DFT results

## SiO<sub>2</sub>/Si(001):Sb_Si, interface site, rough model, 1.69×10¹⁴ per cm²
HSE06 hybrid DFT results
remark: energies inside the oxide are probably several eV too high; an idealized interface; this method failed its lab check
energy on the substitutional site in the interior of Si relative to the main interface site: 0.05 eV
energy at the substitutional site in the third Si atomic layer relative to the main interface site: 0.00 eV
energy for Si-site substitution in the SiO<sub>2</sub> interior with respect to the main interfacial site: 5.55 eV

## Si(110) on Ca<sub>2</sub>Nb<sub>2</sub>O<sub>7</sub>(110)
r2SCAN+rVV10 with HSE06 band edges results
valence band offset ΔE<sub>v</sub> (positive if lower in the substrate): 2.41 eV
conduction band offset ΔE<sub>c</sub> (positive if lower in the substrate): 0.60 eV